formula	symmetry	case	method	remark	result
amorphous ZrO2 on amorphous Al2O3	-	Al atom (bonded to 4 O at 1.81 to 1.97 Å; 1.6 Å from the defect's centre; 2.0 Å into the amorphous Al2O3 from the interface) at an O vacancy (charge 0; 0.3 Å into the amorphous Al2O3 from the interface) in a stack	PBEsol ΔSCF on HSE06 geometries	atoms' shifts narrowly missed their lab check; one small model of the interface; the frozen core made Al's shifts 12% off in test molecules	Al 2p CLS vs. the same atom with the defect absent -0.62 eV; Al 2p binding-energy shift excluding final-state screening, vs. the same atom with no defect 0.08 eV; final-state component of the Al 2p CLS vs. the same atom in the defect-free cell -0.70 eV
NiSi	Pnma, orthorhombic	isolated 1.84 nm thick (010) slab, 11 layers of atoms, upper face decorated with ordered oxygen adatoms at an areal density of 3.5 nm⁻²	r2SCAN meta-GGA	-	optimized spacing between layers 1 and 2, counted from the top surface 1.581 Å; optimized spacing between layers 2 and 3, counted from the top surface 1.653 Å; optimized spacing between layers 3 and 4, counted from the top surface 1.657 Å
amorphous hydrogenated silicon carbonitride (a-SiCN:H) containing 21 at.% hydrogen (Si<sub>46</sub>N<sub>32</sub>C<sub>26</sub>H<sub>28</sub> model)	-	one CO molecule, at the diffusion bottleneck of one supercell, ring containing 9 Si, 4 C and 5 N, centred 1.4 Å from the nearest atom of the undistorted network, closest approach O···H 1.93 Å	r2SCAN on r2SCAN+rVV10 geometries	not checked against measurements; the glass is a bond-switching model; for the intact gas, which may also react with the glass	E<sub>TS</sub> − E<sub>gas</sub> for permeation (TS: highest point of the easiest path through the glass, gas: free-gas reference state) 2.36 eV; percolation barrier for diffusion through the glass, measured from the deepest site 1.95 eV
Si(111) with one Si-H bond per outermost atom, of which 7.8 per nm² are converted to Si-F	-	recoil ejection of F from the surface, 1.15 nm² slab at 0 K, outermost F launched along the outward normal, 1 bond to substrate Si	r2SCAN meta-GGA	-	d(F–Si) for the bond to the surface before the kick 1.61 Å; Bader effective charge of the struck fluorine atom before momentum transfer -0.84 e
gas-phase dissociative ionization e⁻ + B(vinyl)Cl2 → B(vinyl)Cl⁺ + Cl + 2 e⁻	-	-	CCSD(T)//ωB97X-D3(BJ)	not checked against measurements	thermodynamic threshold (T = 0 K) 11.88 eV
β-N<sub>4</sub>Si<sub>3</sub>	-	Pb<sub>Si</sub>, total spin moment of 1 μB in the -1 charge state and 0 μB in the -2 charge state	HISS	one charge is never the lowest (negative U); it has rearranged away from the named sites	ΔQ (-1/-2) 26.20 amu^½ Å; largest shift in atomic position between the relaxed -1 and -2 charge states 1.75 Å
gaseous MoH5	-	name: molybdenum pentahydride	binary-encounter-Bethe (BEB) theory on Hartree-Fock orbitals with an ωB97M-V threshold	not checked against measurements; Hartree-Fock's electronic state may differ from DFT's	total electron ionization cross section at 10 eV 0.0874 Å²; total electron ionization cross section at 12 eV 0.276 Å²; total electron ionization cross section at 15 eV 1.39 Å²; total electron ionization cross section at 20 eV 3.45 Å²; total electron ionization cross section at 30 eV 5.86 Å²; total electron ionization cross section at 50 eV 7.36 Å²
Rh(cyclo[CCHCHCHCH])(CO)2 adsorbed on Rh(111) precovered with 5.7 CO per nm²	-	periodic surface cell of 1.57 square nanometres	RPBE//rev-vdW-DF2	the same calculation in rev-vdW-DF2 missed its lab check on clean surfaces; a ligand is bound by another atom than usual	change in E<sub>ads</sub> with respect to the pristine surface (positive = less strongly bound) 0.76 eV
product complex of the vapor-phase ligand redistribution RhCl(PF3)2 + Zn(C2H5)2 → Rh(C2H5)(PF3)2 + Zn(C2H5)Cl	-	S = 0	ωB97X-D3(BJ)	-	r(Zn–Cl) for the bond made in the reaction 2.31 Å; Zn-Cl Mayer bond order (bond formed by the reaction) 0.61
α-cristobalite SiO2(101) with 2.4 OSiMe3 and 2.4 OH per nm²	-	surface C atom (bonded to 3 H, and to F of the adsorbate; 1.5 Å above the adsorbate-free surface's top heavy atom) beside reacted ClF3 (split into CH3Cl (with CH3 from the slab, with no bond to the surface), CH3F (with CH3 from the slab, with no bond to the surface) and 2 × F (on Si)), coverage 0.61 per nm²	r2SCAN on r2SCAN+rVV10 geometries	one of several forms of this termination; other products may be lower	ground-state Bader charge of C 0.52 e; Bader charge of C with the core hole (hole charge included) -0.47 e
alpha-Al<sub>2</sub>O<sub>3</sub>	-	nearest-neighbor N<sub>O</sub>–H<sub>i</sub> pair, charge 0, C1 symmetry, local vibrational mode: the highest of 3, mainly a stretch of N-H	r2SCAN meta-GGA	-	vibrational frequency in the harmonic approximation 3387 cm⁻¹; harmonic wavenumber with deuterium substituted for the hydrogen atom of the defect 2470 cm⁻¹; localised-mode wavenumber in the harmonic approximation for ¹⁵N rather than ¹⁴N on the defect's N site 3380 cm⁻¹
the gas-phase dissociative electron attachment e⁻ + MoCl(NH2) → Mo(NH2) + Cl⁻	-	-	PBE0-D3(BJ)//ωB97X-D3(BJ)	not checked against measurements; a structure keeps a stray imaginary mode	thermodynamic threshold (T = 0 K) 0.90 eV
elementary reaction Ta(NH<sub>2</sub>)Cl<sub>2</sub>* + H* → Ta(NH<sub>2</sub>)Cl* + HCl* on ε-TaN(10-11) with N termination	-	-	optB88-vdW//rev-vdW-DF2	the same calculation in rev-vdW-DF2 missed its lab check; a much lower path may exist; the saddle is mainly another motion than the bond's breaking; a reactant or product has no intact minimum	activation barrier from reactants adsorbed at infinite separation 3.14 eV
scission of surface-bound CNH into surface-bound NH and a carbon adatom on Cu(111)	-	-	rev-vdW-DF2	this method missed its lab check	intrinsic activation energy of the surface step, from the adsorbed reactant 2.65 eV
non-crystalline InGaZnO<sub>4</sub> formed by cooling at 270 kelvin per picosecond	-	O atom (bonded to 2 In and 2 Zn; 3.25 Å from the defect) at an O vacancy holding two H (charge +2; as one H on metal and a hydroxyl; the missing O was bonded to 2 In and 2 Zn; nearest metals Zn at 1.7 Å, Zn at 1.9 Å, In at 2.9 Å, In at 3.4 Å and Ga at 3.5 Å)	r2SCAN meta-GGA	not checked against measurements; a learned potential made the glass; includes a lasting rearrangement of the glass; without the cell's charged background, about 0.2 eV higher per unit of positive charge; with the core hole its sign may differ	initial-state contribution to the O 1s binding energy shift from the average over O atoms in the defect-free film -0.34 eV; initial-state chemical shift of the O 1s XPS binding energy from the same atom's defect-free value 0.16 eV
NiAl(110) (clean surface)	-	surface Al atom (bonded to 6 Ni and 4 Al, and to Cl of the adsorbate; 0.1 Å above the adsorbate-free surface's top heavy atom; one of 2 alike) beside reacted SiCl4 (split into Cl3Si (on Al and Ni) and Cl (on Al and Ni)), surface concentration Γ = 1.08 nm⁻²	RPBE ΔSCF on r2SCAN+rVV10 geometries	its lab check passed, but had no case like this; other products may be lower	Al 2p3/2 binding energy shift relative to the substrate peak 0.38 eV
gas-phase reaction Al(dmap)Cl2 → Al(CH3)Cl2 + CH3N(CH3)CH2CHO	-	dmap: 1-dimethylamino-2-propoxide	optB88-vdW//PBE0-D3(BJ)	the same calculation in ωB97M-V missed its lab check on main-group barriers; the saddle lies below the separated products	one-step enthalpy of activation, 298 K 261.4 kJ mol⁻¹
bromellite (BeO)	-	H<sub>i</sub>, charge +1, atom: O with 1 H at 0.96 Å and 3 Be at 1.68 Å, 1.0 Å from the defect	r2SCAN ΔSCF	such values missed their lab check	O 1s core-level shift (CLS) referenced to the ideal bulk crystal 2.51 eV; O 1s BE shift due to initial-state effects, relative to the perfect lattice 2.22 eV; final-state term of the O 1s CLS (referenced to the defect-free bulk) 0.29 eV
the aqueous cleavage of the Ge-Sn bond of Ge(OH)3-SnH3 (a cluster model of GeSn) by HF2⁻	-	3 further explicit waters, etchant at 1 mol/L, associative path	ωB97M-V/SMD//B3LYP-D4	this method missed its lab check	ΔG(isolated reactants → IM3) at 25 °C (bond broken and new group on the center in IM3) 86.4 kJ mol⁻¹; ΔG(isolated reactants → TS4 with 2 H transfers) at 25 °C 95.8 kJ mol⁻¹; Gibbs free energy of the product complex relative to the separated reactants at 25 °C -3.0 kJ mol⁻¹
4H hexagonal CdZrO3	-	stress-free	DFT-LDA	not checked against measurements; the 4H hexagonal cell's phonons weren't tested	E<sub>rel</sub> (perovskite reference) 328.0 meV per formula unit
reaction Ru(chd)(CO)3* → Ru(chd)(CO)2* + CO* on Ru(10-15)	-	chd: 1,3-cyclohexadiene	harmonic transition-state theory on r2SCAN+rVV10//rev-vdW-DF2	the same calculation in rev-vdW-DF2 missed its lab check on barriers; it probably has a faster way to split	log10 of the rate constant of the forward reaction in s⁻¹ at 200 °C 12.5; log10 of the rate constant of the forward reaction in s⁻¹ at 300 °C 12.6; log10 of the rate constant of the forward reaction in s⁻¹ at 400 °C 12.7; log10 of the reverse rate constant in s⁻¹ at 300 °C, per site at unit coverages -5.1; log10 γ at 300 °C, γ = reaction probability per gas-surface collision 0.0
free pair of neutral magnesium and cadmium atoms	-	lowest electronic state found, head-on collision, vs. center-of-mass energy	scalar-relativistic CCSD(T)	not checked against measurements	minimum interatomic separation R<sub>min</sub> in a collision at 1000 eV 0.518 Å; minimum interatomic separation R<sub>min</sub> in a collision at 3000 eV 0.3471 Å
the gas-phase dissociation HfH(vinyl)3⁻ (rearranged) → HfH(vinyl)2⁻ (rearranged) + C2H3	-	-	ωB97M-V//ωB97X-D3(BJ)	not checked against measurements	E<sub>diss</sub> at 0 K 3.41 eV
free-standing (112) slab of tetragonal (P42/nmc) HfO<sub>2</sub> with 8 cation layers	-	orientation given for a 3.6 × 3.6 × 5.2 Å bulk cell, each surface carrying 1 adsorbed HCl per 36 Å²	PBEsol on r2SCAN+rVV10 geometries	not checked against measurements; it may have no barrier to the lower form; sensitive to the arrangement of H; only metastable	vacuum-level difference ΔE<sub>vac</sub> between the two sides (absolute value) 0.01 eV
t-phase (P42/nmc) ZrO<sub>2</sub> with La and Al dopants on 3.12% and 3.12% of the cation sites and compensating vacancies on 1.56% of the O sublattice	-	fully relaxed, single Zr<sub>30</sub>LaAlO<sub>63</sub> SQS	r2SCAN meta-GGA	not checked against measurements; the tetragonal cell is distorted, and is tetragonal only on average	ε<sub>∞</sub> (mean) 4.97
H + ReCl<sub>5</sub> → HCl + ReCl<sub>4</sub> (abstraction, gas phase)	-	-	ωB97X-D3(BJ)	-	bond length r(Re–Cl) (reactant 1, reacting bond) 2.29 Å; Re–Cl Mayer bond order in the first reactant (reacting bond) 1.04; Hirshfeld atomic charge on rhenium in reactant 1 0.46 e
baddeleyite (O<sub>2</sub>Zr)	-	Rh<sub>Zr</sub>	r2SCAN with HSE06 band edges	a further charge may be stable	lowest thermodynamically stable charge state -3 e
gas-phase reaction GaEt3(PMe3) → GaEt3 + PMe3	-	-	a collision-limit estimate on r2SCAN-D4//PBE0-D3(BJ)	not checked against measurements	maximum possible log10 k∞ at 200 °C, k∞ in s⁻¹ 9.6; maximum possible log10 k∞ at 300 °C, k∞ in s⁻¹ 11.2; maximum possible log10 k∞ at 400 °C, k∞ in s⁻¹ 12.3
gas-phase DEA reaction AlOCl2 + e⁻ → AlCl2⁻ + O	-	-	CCSD(T)//ωB97X-D3(BJ)	not checked against measurements	thermodynamic threshold (T = 0 K) 2.21 eV
the gas-phase dissociative ionization e⁻ + PbH → Pb⁺ + H + 2 e⁻	-	-	r2SCAN-D4//ωB97X-D3(BJ)	not checked against measurements	thermodynamic threshold (T = 0 K) 9.05 eV
clean CoSi<sub>2</sub>(111) surface with Si–Co–Si trilayer termination	-	Hf atom (bonded to 4 N, and to 3 Co of the surface) of intact adsorbed Hf(NMe2)4, surface concentration Γ = 0.91 nm⁻²	r2SCAN ΔSCF on r2SCAN+rVV10 geometries	its lab check passed, but had no case like this; its calibration, in a metal, may not carry over; less sure for a transition metal in a compound	Fermi-referenced Hf 4f7/2 XPS binding energy calibrated to a single measured peak 15.80 eV
2,2,6,6-tetramethyl-3,5-heptanedione (enol) adsorbed on bare Cu2O(111)	-	non-dissociative adsorption, θ = 0.81 nm⁻²	r2SCAN+rVV10	at best metastable, as a reacted form is lower in r2SCAN+rVV10	sum of the net atomic Bader charges over the adsorbate -0.02 e; vacuum level shift ΔE<sub>vac</sub> due to adsorption -1.28 eV